Computed values

amorphous phase of InGaZnO4 (270 K/ps quench), O atom (bonded to 2 In, 1 Ga and 1 Zn; 3.90 Å from the defect) at an O vacancy (charge +2; the missing O was bonded to 2 In and 1 Ga; nearest metals Ga at 2.1 Å, In at 2.4 Å, In at 2.8 Å, Ga at 3.5 Å and In at 3.8 Å) by r²SCAN (remark: such values missed their lab check; a learned potential made the glass; includes a lasting rearrangement of the glass) → ¹⁷O quadrupole coupling constant (C_Q) -3.82 MHz, quadrupole asymmetry parameter η 0.17
amorphous In-Ga-Zn-O (In:Ga:Zn = 2:1:1), O atom (bonded to 2 In, 1 Ga and 1 Zn; 3.50 Å from the defect) at interstitial H (charge -1; as a hydroxyl; nearest metals Ga at 2.5 Å, Ga at 2.6 Å, In at 2.7 Å, In at 2.7 Å and In at 2.8 Å) by LAK on r2SCAN geometries (remark: such values missed their lab check; a learned potential made the glass; metals trap two of the electrons, and in HSE06 such forms are almost never as stable as charge +1; includes a lasting rearrangement of the glass) → ¹⁷O quadrupole coupling constant (C_Q) -2.88 MHz
amorphous In-Ga-Zn oxide (In:Ga:Zn = 2:1:3), O atom (bonded to 1 In, 1 Ga and 2 Zn; 3.49 Å from the defect) at an O vacancy holding two H (charge 0; as two H on metals; the missing O was bonded to 1 In, 1 Ga and 2 Zn; nearest metals Ga at 1.9 Å, Zn at 2.1 Å, Zn at 2.1 Å, In at 2.4 Å and Zn at 3.3 Å) by r²SCAN (remark: such values missed their lab check; a learned potential made the glass) → ¹⁷O quadrupole coupling constant (C_Q) 4.29 MHz, quadrupole asymmetry parameter η 0.28
glassy Ga2O3, O atom (bonded to 3 Ga; to 4 Ga without the defect; 3.44 Å from the defect) at an O vacancy (charge 0; the missing O was bonded to 3 Ga; nearest metals Ga at 1.5 Å, Ga at 1.6 Å, Ga at 2.2 Å, Ga at 3.4 Å and Ga at 3.5 Å) by r²SCAN (remark: such values missed their lab check; a learned potential made the glass; the sign means little, as η is near 1) → ¹⁷O quadrupole coupling constant (C_Q) 4.11 MHz, quadrupole asymmetry parameter η 0.91